First-principles data

## scission of surface-bound CH₂C into surface-bound CH₂ and a carbon adatom on Ru(101̄5)
RPBE//rev-vdW-DF2 results
remark: not checked against measurements
reaction energy for separately adsorbed reactants and products: 0.24 eV